Simulation summary

Crystal & Space group & Case & Theory & Remark & Result \\
\hline
amorphous Ga-Zn-O with Ga:Zn = 1:2 & - & O atom (bonded to 1 Ga and 3 Zn at 1.86 to 2.19 Å), undefected host, quenched structure no. 7 & DFT-r2SCAN & such values missed their lab check; a learned potential made the glass; the sign means little, as η is near 1 & ¹⁷O C_Q 3.16 MHz; electric field gradient asymmetry parameter 0.90 \\
m-hafnia & - & vacancy–lutetium complex (VO–LuHf), minimum-energy configuration at every charge state & DFT-r2SCAN & the supercell may bias an open shell's anisotropy; not checked against measurements & rate of change of formation energy with (001) in-plane biaxial tensile strain at charge 0 -30 meV/%; formation energy change per unit tensile strain under [100] uniaxial stress, defect charge 0 -24 meV/% \\
amorphous In-Zn-O with In:Zn = 5:1 & - & In atom (bonded to 6 O; 3.50 Å from the defect) at an O vacancy (charge +2; the missing O was bonded to 3 In and 1 Zn; nearest metals In at 2.2 Å, In at 2.3 Å, Zn at 2.7 Å, In at 2.7 Å and In at 3.4 Å) & HSE06 on r2SCAN geometries & such values missed their lab check, which had only other elements; a learned potential made the glass & ¹¹⁵In NMR quadrupolar coupling parameter C_Q -86 MHz \\
cadmium telluride & - & phosphorus–silver complex (PTe–AgCd), charge -1, C3v symmetry, local vibrational mode: the 2nd highest of 2 & DFT-r2SCAN & a nearby empty level may soften the modes too much & harmonic frequency ω 236 cm⁻¹; ω_harm (64-site cell, 1 k-point) 244 cm⁻¹ \\
zinc-blende GaAs & F-43m & Cu on Ga's site next to Si on Ga's site, charge -1, Cs symmetry, atom: the defect's Si, with 4 As as neighbours & DFT-r2SCAN & - & ω_E (stiffest axis, all other atoms clamped) 351 cm⁻¹; single-atom vibrational frequency along the axis of intermediate stiffness with all other atoms frozen 333 cm⁻¹; single-atom vibrational frequency in the softest direction with all other atoms frozen 331 cm⁻¹ \\
H:Si(100)-2×1 with both atoms of every dimer singly terminated & - & reaction Si-H* + W(NtBu)2(NMe2)2 → Si-NMe2* + WH(NtBu)2(NMe2) (ligand's swap with surface hydrogen), simulation box cross-sectional area: 1.18 nm2 & r2SCAN+rVV10 & - & zero-point vibrational energy (ZPVE) correction to the barrier from the adsorbed state 0.00 eV; ZPE correction to the TS energy (relative to separated reactants) 0.00 eV; ZPE contribution to the adsorption energy of the intact reactant 0.00 eV; change in zero-point energy from isolated reactants to isolated products -0.01 eV \\
CH3CHCHC(CH3)O(ads) → CH3CCHC(CH3)O(ads) + H(ads) on CoSi2(110) with mixed Co/Si termination & - & - & rev-vdW-DF2 & not checked against measurements & reaction energy at infinite separation of the adsorbed species 0.15 eV \\
wurtzite-phase GaN in which phosphorus occupies 2.08% of the anion positions & - & fully relaxed Ga48PN47 supercell & DFT-r2SCAN & not checked against measurements & static dielectric constant perpendicular to c at fixed strain 9.77; static dielectric constant parallel to c at constant strain, ε_∥^S 10.82 \\
ZrO2(-111) (monoclinic, clean surface) & - & Cl atom (in Cl3Ti; bonded to Ti, and to 2 Zr of the surface) of the adsorbed product of the step TiCl3* → TiCl2* + Cl* (earlier: TiCl4 dissociates at its bond to Cl), coverage 0.75 × 10¹⁴ cm⁻² & PBEsol ΔSCF on r2SCAN+rVV10 geometries & not checked against measurements; the product may have lower forms & Cl 2p3/2 core-level shift (CLS) from the line of Cl bound to Ti in gas-phase TiCl4 -2.47 eV \\
HI* dissociation to H* + I* on Si-terminated NbSi2(10-12) at a preadsorbed F density of 7.8 nm⁻² & - & slab area 1.53 × 10⁻¹⁴ cm² per cell & r2SCAN+rVV10//rev-vdW-DF2 & the same calculation in rev-vdW-DF2 missed its lab check on clean surfaces' barriers; the surface itself rearranges; the layer rearranges into a lower form than its reference; the layer has a lower arrangement that the search missed; the barrier may be too high, as the path starts above the reactants' lowest state; counts from the reactant's rearranged layer; the top may be too high, as its layer is in a higher form than the reactant's & intrinsic activation energy of the surface step, from the adsorbed reactant 0.91 eV \\
ordered In0.25Al0.75As & P-43m & platinum at the aluminum position (PtAl), ordered alloy, under the most favorable growth conditions for the defect, Δμ_Pt = -1.24 eV and Δμ_Al = -0.98 eV relative to the elemental phases & r2SCAN with HSE06 band edges & not checked against measurements & defect formation energy ΔH_D,q (q = +3, E_F = E_V) 2.79 eV; defect formation energy ΔH_D,q (q = +2, E_F = E_V) 2.30 eV; defect formation energy ΔH_D,q (q = +1, E_F = E_V) 2.15 eV; defect formation energy ΔH_D,q (q = -1, E_F = E_V) 3.77 eV; defect formation energy ΔH_D,q (q = -2, E_F = E_V) 5.51 eV; defect formation energy ΔH_D,q (q = -3, E_F = E_V) 7.80 eV \\
clean copper (110) surface & - & ordered monolayer of the amine C4H11N (R-NH2 → RNH2*, R = butyl), 3.72 molecules/nm², 1 per cell & r2SCAN+rVV10 on rev-vdW-DF2 geometries & this kind of calculation missed its lab check; such changes were mostly too negative; a thicker slab binds a little more weakly & work function change upon coating -2.12 eV \\
SiH2Cl2 adsorbed on Rh(100) & - & - & rev-vdW-DF2 & this method missed its lab check on binding energies; some starts fell apart, so it may be short-lived & harmonic Gibbs free energy of adsorption at 10 Pa and 200 °C 0.52 eV; harmonic Gibbs free energy of adsorption at 10 Pa and 300 °C 0.75 eV; harmonic Gibbs free energy of adsorption at 10 Pa and 400 °C 0.98 eV \\
monoclinic P21/c phase of HfO2 with 3.12% uncompensated vacancies on the O sublattice & - & lattice-matched to the (111) plane of the polar phase at +2% biaxial strain, in its own lowest-energy orientation, Hf32O62 supercell & DFT-r2SCAN & not checked against measurements & energy difference from the polar Pca2_1 film, E − E_film(Pca2_1) -10.5 meV per formula unit \\
one H atom on free-standing pristine monolayer 1H-WS2 & - & - & RPBE-D3(0) on r2SCAN+rVV10 geometries & r2SCAN+rVV10 missed the one such barrier measured; bonds of the sheet break open; partly strain, at r2SCAN+rVV10's lattice constant & transition-state energy for permeation relative to the free atom 0.47 eV; transition-state energy for passing through the sheet, relative to ½ H2 2.75 eV \\
bixbyite yttria & - & vacancy–germanium complex (VO–GeY), charge 0, spin 1/2, on the Y site with 6 O at a mean 2.28 Å, about C1 symmetry, nucleus: Y with 5 O at 2.16 to 2.35 Å, 3.68 Å from the atom with the most spin & DD-PBE0 on HSE06 geometries & this charge is never the stable one; the isotropic part lacks core polarization & A_iso(⁸⁹Y) -11.7 MHz; anisotropic ⁸⁹Y hyperfine parameter b (A∥ = a + 2b) -2.01 MHz \\
SiH2I2(ads) → SiHI2(ads) + H(ads) on Mo3Si(110) (Si termination, Si precoverage 8.9 nm⁻²) & - & slab area 1.35 × 10⁻¹⁴ cm² per cell & harmonic transition-state theory on rev-vdW-DF2 & this method missed its lab check on clean surfaces' barriers; DFT didn't follow the whole path & log10(k_1/s⁻¹), forward step, T = 200 °C 10.3; log10(k_1/s⁻¹), forward step, T = 300 °C 10.6; log10(k_1/s⁻¹), forward step, T = 400 °C 10.8; log10 of the probability of reaction per surface impingement from the gas at 300 °C -0.9 \\
alpha-Al2O3 & R-3c & Ge on Al's site next to La on Al's site, charge +1, atom: O with 3 Al at 1.88 to 2.00 Å and 1 Ge at 1.89 Å, 1.9 Å from the defect & DFT-r2SCAN & - & ground-state q_Bader(O) -1.55 e; Bader charge difference Δq of O (defective minus pristine crystal) 0.13 e \\
zinc-blende aluminium phosphide & - & boron at the phosphorus position (BP) & DD-RSH-CAM & - & (+/0) donor level above the valence band 0.26 eV; (+/0) donor level below the conduction band 2.23 eV \\
a single Pt adatom on V(110) & - & - & RPBE & the same calculation in r2SCAN+rVV10 missed its lab check on metal adatoms; the slab's magnetism may be an artefact & adsorption energy relative to the free atom (negative = bound) -6.315 eV \\
hexagonal boron nitride & - & vacancy–carbon complex (VN–CB), experimental lattice parameters, charge state +1, S = 1/2, approximately C_2v symmetry & DFT-HSE06 & - & sum of B atomic spin populations 0.35 electrons; sum of C atomic spin populations 0.58 electrons; sum of N atomic spin populations 0.07 electrons \\
product complex of the gas-phase reaction Hf(CH3)2Cp2 + Si(NH2)4 → Hf(CH3)2(NH2)Cp + Si(NH2)3(cyclo[CHCHCHCHCH]) & - & singlet; second reactant: a molecular model of an amino group; surface modeled: silicon nitride & ωB97X-D3(BJ) & - & length of the Hf–C bond that is cleaved in the reaction 4.30 Å; Hf-C Mayer bond order (bond broken by the reaction) 0.00; length of the Si–N bond that is cleaved in the reaction 3.40 Å; Si-N Mayer bond order (bond broken by the reaction) 0.00; Hf-N bond distance (bond that forms during the reaction) 2.08 Å; Mayer bond order for the hafnium–nitrogen bond established in the course of the reaction 1.04 \\
aluminum nitride & - & technetium at the aluminum position (TcAl), total spin moment of 1 μB in the +1 charge state and 0 μB in the 0 charge state & DFT-r2SCAN & such energies were too low in their lab check & vertical emission energy for radiative electron capture at charge state +1 1.85 eV; vertical optical ionization energy, electron to the conduction band, initial charge state 0 3.16 eV; photon energy of vertical emission on hole capture at charge 0, if radiative 1.75 eV; vertical excitation energy from the VBM to the defect level, initial charge state +1 3.06 eV \\
SiHMe3 adsorbed on α-cristobalite SiO2(101) with 4.9 F per nm² & - & coverage 0.61 per nm², intact & r2SCAN+rVV10 & - & deformation energy of the surface 0.01 eV; energy cost of distorting the adsorbate from its free geometry to its adsorbed geometry 0.00 eV; interaction energy (E_int) of the distorted fragments, adsorbate and surface -0.40 eV; change in nonlocal dispersion energy on adsorption -0.24 eV \\